DFT results

Task: estimate the r²SCAN result for GaZnLiAs2 [P-4m2, No. 115].
Answer: crystal density 4.98 g/cm³, energy relative to the most stable decomposition products 37 meV/atom and E_coh 2.85 eV per atom

Task: estimate the r²SCAN result for Mo7NbGe4Si12 [P4/mmm, No. 123].
Answer: net magnetic moment μ 0.00 μ_B/atom

Q: What does r²SCAN+rVV10 give for MgCsP [P4/nmm, No. 129]?
A: The volume is 28.4 Å3/atom.

Q: What does r²SCAN give for YTlSe2 [R-3m, No. 166]?
A: The formation energy is -1.62 eV per atom.